Computed values

Within rev-vdW-DF2, adsorbed Rh(CH₂CHCH₂) on Rh(100) is found to have a nearest-neighbour distance from adsorbate Rh to surface Rh of 2.48 Å, a shortest C–Rh bond length between adsorbate and surface of 2.12 Å, a Rh-C bond length of the adsorbed species of 2.06 Å, a C-H bond length of the adsorbed species of 1.10 Å and a maximum C–C bond distance in the adsorbate of 1.47 Å.